DFT results

crystal & case & functional & remark & result \\
\hline
Si(100)-(2×1):H,OH in which every dimer carries one OH and one H and every OH sits on the same side of the row & etch step (*Si)2(*SiH)Si(OH) + HBr(g) → (*Si)2SiBr(OH) + *SiH2 (HBr breaking the Si-Si dimer bond), 1.18 nm² cell & rev-vdW-DF2//r2SCAN+rVV10 & r2SCAN+rVV10 missed its lab check on barriers & activation barrier (from the adsorbed state) 0.95 eV; transition-state energy (relative to the separated reactants) 0.47 eV; reverse barrier 1.40 eV \\
amorphous SiO$_{2}$ with 4.1 OH per 100 Å² of surface & reaction O-[C4H12NSi]* + MoOCl4 → O-MoCl4(O[C4H12NSi])* at a full inhibitor layer of bis(dimethylamino)dimethylsilane (bound by SiMe2(NMe2)2 + H* → SiC4H12N* + C2H7N; 2.1 per nm²), less one molecule per cell,, 1.45 nm² cell & optB88-vdW//r2SCAN+rVV10 & not checked against measurements; one patch of a glass that a learned potential made; the adsorbed precursor is ionized, so this holds only at about one per cell; the reference layer relaxed to a lower form; the slab has a lower form & activation barrier (from the adsorbed state) 2.34 eV \\